Calculated properties

At the LAK level, orthorhombic Ta2O5 [Cmmm] (remark: doubtful: it includes the strain energy of another functional's geometry) shows an energy relative to the Pmm2 structure of -31.17 meV/atom.